Formula, Space group, System, Functional, Remark, Result
NiPbO3, R-3, -, HSE06 hybrid DFT, doubtful: it relaxed to a cell whose proportions differ from the given one's by over 8%, calculated electronic band gap 2.1 eV
Rb2AuAs, Cmcm, -, PET-OMAD-S+D3(BJ) (machine-learned potential), without LO-TO splitting, highest Γ-point phonon frequency 219 cm^-1
ZrTa2Pd3Zn6, Imm2, -, DFT (PBEsol), -, mean density of states in a window of roughly ±0.4 eV centred on E_F 0.316 states/eV per atom
LaGe5, Immm, +0.75% biaxial strain parallel to (100), r2SCAN meta-GGA, without LO-TO splitting, highest Γ-point phonon frequency 217 cm^-1
Ti2Nb2SeS, Imma, -, vdW-DF3-opt2, -, mean density of states in a window of roughly ±0.4 eV centred on E_F 0.655 states/eV per atom; alloy formation enthalpy from the P4/nmm parent compounds TiNbSe and TiNbS 6.595 meV atom⁻¹
HfPd5, Cmmm, -, DFT (PBEsol), -, volume 15 Å³/atom
Rb2CaCdF6, Fm-3m, -, AK13, doubtful, harmonic average of the effective mass of holes over crystal directions 1.806 m₀
Sr2PtSe, R-3m, -, evGW0@r2SCAN, -, calculated lowest direct bandgap 2.054 eV